{"formula": "Mo₂S₈TiW", "sg": "No. 156", "case": "Nb on the Mo site (site 1 of 2), 1 in 6", "xc": "SevenNet-l3i5 (machine-learned potential)", "remark": "doubtful: it includes the strain energy of another functional's geometry", "substitution energy E_sub [eV]": -0.40}
{"formula": "rhombohedral graphite (carbon)", "case": "P at a substitutional site, 1 in 64", "xc": "r2SCAN+rVV10", "substitution energy E_sub [eV]": 3.60}
{"formula": "pyrite-type plumbic oxide", "case": "Sb on the Pb site, 1 in 8", "xc": "N12", "remark": "doubtful", "substitution energy E_sub [eV]": -2.80}
{"formula": "Pd₄Sc₅Si₆", "sg": "No. 12", "case": "W on the Sc site (12-fold site), 1 in 10", "xc": "HSE06", "substitution energy E_sub [eV]": 3.28}
{"formula": "cadmium monoxide", "sg": "No. 156", "case": "Zn on the Cd site (site 2 of 6), 1 in 24", "xc": "GGA-PBEsol", "substitution energy E_sub [eV]": -0.74}
{"formula": "ζ′-Au₅Sn", "case": "Rh on the Sn site, 1 in 4", "xc": "rev-vdW-DF2", "remark": "doubtful: it includes the strain energy of another functional's geometry", "substitution energy E_sub [eV]": 0.95}
{"formula": "BeZn3Te4", "sg": "P3m1", "case": "B substituting for Be, 1 in 4", "xc": "SevenNet-0 (machine-learned potential)", "substitution energy E_sub [eV]": 2.02}
{"formula": "Al₂B₃N₆Sc", "sg": "No. 8", "case": "Sn on the Al site (site 2 of 2), 1 in 6", "xc": "LDA", "remark": "doubtful: it includes the strain energy of another functional's geometry", "substitution energy E_sub [eV]": 6.19}